pyrite-type RhSe<sub>2</sub>, DFT-r2SCAN optimised crystal structure / LAK + Boltzmann transport with a constant relaxation time (remark: the same calculation in r2SCAN missed its lab check on Hall coefficients for a constant mean free path) / normal Hall coefficient at 295 K (low field, negative for n-type conduction): -2.60 ×10⁻¹⁰ m³/C
reaction Ru(EtCp)(dmpd)* + O* → Ru(CH3C(CH)CHC(CH2)CH3)(EtCp)* + OH* on Ru(10-15), dmpd: 2,4-dimethylpentadienyl / r2SCAN+rVV10//rev-vdW-DF2 (remark: this method puts whole depositions too far uphill) / ΔE<sub>rxn</sub> (species adsorbed separately): -1.13 eV
clean (111) surface of copper, F atom (bonded to 3 Cu of the surface) of reacted ClF (split into F (on Cu) and Cl (on Cu)), coverage 1.14 × 10¹⁴ cm⁻² / r2SCAN on r2SCAN+rVV10 geometries (remark: other products may be lower) / Bader effective charge of fluorine in the ground state: -0.71 e / QTAIM charge of F in the presence of the core hole, including the hole's charge: -0.07 e / gain in QTAIM electron population of the adsorbate due to the core hole (exaggerates the charge transfer): 0.38
a-InGaZnO<sub>4</sub> (low density, 4.75 g/cc), O vacancy (charge +1; the missing O was bonded to 1 In, 2 Ga and 1 Zn; nearest metals Ga at 1.9 Å, Ga at 2.1 Å, In at 2.3 Å, Zn at 2.5 Å and Ga at 2.9 Å) / LAK on r2SCAN geometries (remark: not checked against measurements; a learned potential made the glass; this form is never the stable one in HSE06) / standard deviation σ of the entire In, Ga and H hyperfine pattern in ESR: 100.7 mT / rms EPR linewidth ΔB<sub>rms</sub> (whole pattern, In, Ga and H hyperfine structure, top-contributing nucleus left out): 26.4 mT / participation ratio P of the spin distribution (~170-atom cell, whole cell = 1): 0.039
H abstraction from AlH(N(CH<sub>3</sub>)<sub>3</sub>)* by the Rh(111) surface giving Al(N(CH<sub>3</sub>)<sub>3</sub>)* + H* / r2SCAN+rVV10//rev-vdW-DF2 (remark: this method puts whole depositions too far uphill; the slab's lower magnetic state isn't used) / ΔE<sub>rxn</sub> (species adsorbed separately): -0.06 eV
non-crystalline In–Ga–Zn oxide with [In]:[Ga]:[Zn] = 4:1:1, O atom (bonded to 2 In and 2 Zn; to 2 In and 1 Zn without the defect; 3.87 Å from the defect) at interstitial H (charge -1; as a hydroxyl; nearest metals Ga at 2.5 Å, Zn at 2.7 Å, In at 2.7 Å, Zn at 3.1 Å and In at 3.2 Å) / r²SCAN (remark: such values missed their lab check; a learned potential made the glass; it may ionize in a larger cell; metals trap two of the electrons, and in HSE06 such forms are almost never as stable as charge +1) / nuclear quadrupole coupling constant C_Q of ¹⁷O: 2.66 MHz / EFG tensor asymmetry: 0.50
acetic acid adsorbed on bare monoclinic HfO2(-111), coverage 0.76 per nm², reacted: split into C2H3O2 (on Hf) and H (on O), 1 O-H bond opened / r2SCAN+rVV10 (remark: other products may be lower) / reactive adsorption energy from the gas (negative if exothermic): -2.98 eV
non-crystalline In–Ga–Zn oxide with [In]:[Ga]:[Zn] = 3:1:2, In atom (neighbours O at 2.14, 2.16, 2.17, 2.26 and 2.29 Å; H at 1.88 Å; nearest metal Zn at 3.18 Å; 1.88 Å from the defect) at an O vacancy holding two H (charge 0; as two H on metals; the missing O was bonded to 2 In and 1 Ga; nearest metals Ga at 1.8 Å, In at 2.1 Å, In at 2.4 Å, Ga at 3.4 Å and Zn at 3.5 Å) / r²SCAN (remark: such values missed their lab check, which had only other elements; a learned potential made the glass) / ¹¹⁵In NMR quadrupolar coupling parameter C_Q: 163 MHz / EFG tensor asymmetry: 0.64
amorphous SiO<sub>2</sub> surface carrying 4.1 × 10¹⁴ OH/cm², band of the O-H stretch of OH bonded to Si (2 modes per cell), 1.5 nm² per periodic cell / rev-vdW-DF2 (remark: one small patch, and a learned potential made the glass) / average length of the stretching bonds: 0.970 angstrom
Σ51 (551)[1-10] symmetric tilt grain boundary in CsCl-type RhAl / LAK + Landauer transport (remark: the same calculation in r2SCAN missed its lab check on pure metals' clean boundaries) / specific resistance: 3.23 fΩ m² / average electron reflection coefficient: 56.4 % / specific Landauer conductance (per unit area): 0.1747 ×10¹⁵ S/m²
GaN (P6<sub>3</sub>mc, No. 186), wurtzite, (0001)[1-100] shear, all other stress components relaxed / r²SCAN / true shear stress at a shear strain of 35.9%: 20.9 GPa / true shear stress at a shear strain of 36.8%: 19.5 GPa
ZnO(0001) (wurtzite, hydroxylated, 5.6 bridging OH/nm²), surface Zn atom (bonded to 4 O; 1.2 Å below the adsorbate-free surface's top heavy atom; one of 4 alike) beside reacted SiMe3Cl (split into C3H9Si (on O) and Cl (on Zn)), coverage 0.92 × 10¹⁴ cm⁻² / r2SCAN ΔSCF on r2SCAN+rVV10 geometries (remark: its lab check passed, but had no case like this; the slab has an unscreened polarization field; the slab's own field lowers the top's lines by roughly 0.2 eV against the substrate's; other products may be lower) / Zn 2p3/2 chemical shift referenced to the substrate's own Zn 2p3/2 line: 0.43 eV / Zn 2p3/2 XPS shift due to initial-state effects, measured from the substrate's own peak: 0.14 eV
Hf<sub>0.5</sub>Zr<sub>0.5</sub>O<sub>2</sub>:Ti (Pca2₁, Ti on 6.25% of cation sites), (001) film, ε<sub>xx</sub> = ε<sub>yy</sub> = +2%, single SQS cell (Hf<sub>15</sub>Zr<sub>15</sub>Ti<sub>2</sub>O<sub>64</sub>) / r2SCAN+rVV10 / average AIM (Bader) charge of Ti: 2.35 e / average AIM (Bader) charge of Hf: 2.73 e / average AIM (Bader) charge of Zr: 2.69 e / average AIM (Bader) charge of O: -1.35 e
Heusler Au<sub>2</sub>ScAl / PBEsol + Boltzmann transport with electron-phonon scattering (remark: the same calculation in r2SCAN missed its lab check on Hall coefficients for a constant mean free path; the phonons aren't converged) / normal Hall coefficient at 295 K (low field, negative for n-type conduction): 0.750 ×10⁻¹⁰ m³/C / 295 K carrier Hall mobility (phonon scattering only): 1.9 cm²/Vs
amorphous In-Ga-Zn oxide (In:Ga:Zn = 3:1:1), O atom (of those within 4 Å) whose 1s level changes most at an O vacancy (charge +2) / r2SCAN with a full core hole (remark: such values missed their lab check; a learned potential made the glass; some sites aren't minima in HSE06; some sites include a lasting rearrangement of the glass) / 16-site average of the O K-shell photoabsorption threshold E<sub>th</sub> (0.25 Mb crossing, 1 eV smearing, calibrated to the experimental ZnO peak position): 531.73 eV / 16-site minimum of the O K-shell photoabsorption threshold E<sub>th</sub> (0.25 Mb crossing, 1 eV smearing, calibrated to the experimental ZnO peak position): 530.88 eV / oxygen K-edge X-ray absorption threshold, highest of 16 sites, taken where the cross section reaches 0.25 Mb with 1 eV broadening and calibration against the measured peak of ZnO: 532.68 eV / O K-edge onset std. dev. (1σ, 16 sites): 0.52 eV / average O K-edge NEXAFS onset energy (3 sites each bonded to 2 In and 1 Ga, 0.25 Mb cross-section criterion, 1 eV broadening, aligned using the experimental ZnO peak): 531.52 eV / O K-edge XAS onset energy averaged over the 3 sites coordinated by 3 In (at a cross section of 0.25 Mb, broadened by 1 eV, aligned to the experimental ZnO peak): 531.23 eV
CaRh2B2 (Fddd), r2SCAN structure, axes a < b < c / HSE / ballistic conductance per unit area across the (111) plane: 0.163 ×10¹⁵ S/m²
amorphous In-Ga-Zn oxide (In:Ga:Zn = 1:3:6), O atom (bonded to 1 Ga and 2 Zn; 2.93 Å from the defect) at an O vacancy holding two H (charge +2; as one H on metal and a hydroxyl; the missing O was bonded to 1 In, 1 Ga and 2 Zn; nearest metals Ga at 1.9 Å, Zn at 2.0 Å, Zn at 2.2 Å, In at 3.1 Å and Ga at 3.5 Å) / LAK on r2SCAN geometries (remark: such values missed their lab check; a learned potential made the glass) / nuclear quadrupole coupling constant C_Q of ¹⁷O: 4.57 MHz
layered hexagonal AlN alloyed with Zn and V (8.33% and 4.17% of the cation sublattice, respectively), flat layers imposed, zero stress, one Al<sub>42</sub>Zn<sub>4</sub>V<sub>2</sub>N<sub>48</sub> special quasirandom structure (SQS) / r2SCAN+rVV10 / effective coordination of N atoms: 4.5 / mean bond length of nitrogen atoms: 1.946 angstrom
the reaction Ni(CH3N(CH3)CH2C(CH3)O)* → Ni* + CH3N(CH3)CH2C(CH3)O* on Ni(111) / optB88-vdW//rev-vdW-DF2 (remark: the same calculation in rev-vdW-DF2 missed its lab check; close to its periodic image, so may depend on the cell's size) / E<sub>TS</sub> − E<sub>IS</sub>, with the adsorbed reactant as initial state: 0.71 eV
Ni impurity at the Σ9 (114)[1-10] symmetric tilt grain boundary in body-centered cubic Mo, Mo-site substitution, d = 1.3 Å from the GB plane, GB area per solute 0.84 nm² / r²SCAN (remark: this method missed its lab check) / solute segregation energy, referenced to a substitutional site in bulk Mo (negative values favour segregation): -0.93 eV
[Sc(H<sub>2</sub>O)<sub>7</sub>]3+ + H<sub>3</sub>SiO<sub>4</sub>- = [Sc(H<sub>3</sub>SiO<sub>4</sub>)(H<sub>2</sub>O)<sub>5</sub>]2+ + 2 H<sub>2</sub>O (aqueous), ligand, in any protonation state: silicate / DLPNO-CCSD(T)/CBS//B3LYP-D4 plus ωB97M-V/SMD solvation with no outer waters (remark: the same calculation in ωB97M-V/SMD missed its lab check; the method's mean absolute error on like measurements is 9.5 log units) / binding constant expressed as log10 K at 25 °C: 20.6
bare tungsten(110), (tert-butylimido)tris(dimethylamido)tantalum adsorbed on a full inhibitor layer of butanethiol (bound by BuSH → C4H9* + S* + ½ H2; 2.7 per nm²), less one molecule per cell,, in-plane cell area 1.48 nm² / r2SCAN+rVV10 (remark: not checked against measurements; the inhibitors move aside, over an unknown barrier) / molecular E<sub>ads</sub>, negative for exothermic adsorption: -1.10 eV
an O vacancy in amorphous In-Ga-Zn oxide (In:Ga:Zn = 2:1:1), 171-atom sample no. 6, Fermi level at the conduction band minimum, against ½O2 / r²SCAN (remark: a learned potential made the glass; not checked against measurements) / ΔE<sub>f</sub>(min) + ΔE<sub>m</sub>(long-range) for charge state +2: 2.77 eV
SiCl<sub>3</sub>CH<sub>3</sub>(ads) → CH<sub>3</sub>(ads) + SiCl<sub>3</sub>(ads) on Mo<sub>3</sub>Si(110) with Si termination / optB88-vdW//rev-vdW-DF2 (remark: the same calculation in rev-vdW-DF2 missed its lab check; only an estimate, as no saddle converged; further bonds break past the saddle) / E<sub>TS</sub> − E<sub>IS</sub>, with the adsorbed reactant as initial state: 1.40 eV / apparent activation energy relative to the gas-phase reactant: 0.82 eV
solid Sn(C9H15N2Si)Cl3 (C9H15N2Si has SMILES Cc1cccc([N-][Si](C)(C)C)n1), molecular solid crystallizing in P-1, primitive cell containing 4 formula units / rev-vdW-DF2 / mean Sn-Cl bond length: 2.378 angstrom / mean Sn-N bond length: 2.179 angstrom / closest approach of chlorine and carbon atoms in different molecules: 3.38 angstrom / closest approach of chlorine and hydrogen atoms in different molecules: 2.84 angstrom / shortest intermolecular H···H distance: 2.27 angstrom / closest approach of tin and chlorine atoms in different molecules: 3.90 angstrom
N adatom on H-terminated Si(111) (one H per top-layer Si atom), coverage of 0.87 × 10¹⁴ cm⁻² / r2SCAN+rVV10 (remark: at best metastable, as a reacted form is lower in r2SCAN+rVV10; a bond of the surface opens) / substrate deformation energy E<sub>def</sub>,sub: 3.61 eV / adsorbate-slab interaction energy, excluding deformation energies: -7.61 eV / dispersion component of the adsorption energy from the nonlocal correlation functional: -0.10 eV / ΔE<sub>ZPE</sub> on adsorption: 0.11 eV / highest harmonic ν̃ of the adsorbate: 933 1/cm
SH⁻ + Zr(SH)<sub>3</sub> fragmentation channel in DEA to gaseous Zr(SH)<sub>4</sub> / r2SCAN-D4//ωB97X-D3(BJ) (remark: not checked against measurements) / thermodynamic energy threshold E<sub>thr</sub> at 0 K: 1.58 eV
gas-phase reaction GeMe3Et → GeHMe3 + C2H4 / r2SCAN-D4//PBE0-D3(BJ) (remark: not checked against measurements) / reaction enthalpy at 298 K: 119.8 kJ/mol
pseudomorphic Re on bare WC(0001), ending in W / r2SCAN+rVV10 / biaxial misfit strain relative to the film's own hcp (0001) plane (tensile positive): 5.7 %
non-crystalline In–Ga–Zn oxide with [In]:[Ga]:[Zn] = 1:1:2, In atom (neighbours O at 2.09, 2.14, 2.15, 2.24 and 2.27 Å; nearest metal Zn at 2.83 Å; 2.19 Å from the defect) at an O vacancy (charge +1; the missing O was bonded to 1 In, 1 Ga and 2 Zn; nearest metals Zn at 1.8 Å, Ga at 1.9 Å, In at 2.2 Å, Zn at 2.4 Å and In at 3.4 Å) / r²SCAN (remark: a learned potential made the glass; it may ionize in a larger cell; this form is never the stable one in HSE06) / s-orbital spin population in the atom's PAW sphere: 0.007 electrons / p-orbital spin population in the atom's PAW sphere: 0.010 electrons / d contribution to the atomic spin moment inside the PAW sphere: 0.007 electrons
AlN in the zinc blende structure with hafnium occupying 8.33% of the cation sites and carbon 8.33% of the anion sites, zero stress, one Al<sub>44</sub>Hf<sub>4</sub>C<sub>4</sub>N<sub>44</sub> special quasirandom structure (SQS) / r2SCAN+rVV10 / effective coordination of Al atoms: 4.0 / mean bond length of aluminum atoms: 1.906 angstrom / effective coordination of Hf atoms: 4.0 / mean bond length of hafnium atoms: 2.060 angstrom / effective coordination of N atoms: 4.0 / mean bond length of nitrogen atoms: 1.909 angstrom
theta-CuAl<sub>2</sub>, (111)-oriented single crystal, current in the (111) plane at 90° to [10-1], completely diffuse boundary scattering at the surfaces / r2SCAN + a Boltzmann size-effect model (remark: not checked against measurements; its bulk resistivity comes from a calculation that missed its lab check) / ρ(295 K) of a square wire, w = h = 5 nm: 19.9 μΩ·cm / ρ(295 K) of a square wire, w = h = 10 nm: 12.9 μΩ·cm / ρ(295 K) of a square wire, w = h = 20 nm: 9.21 μΩ·cm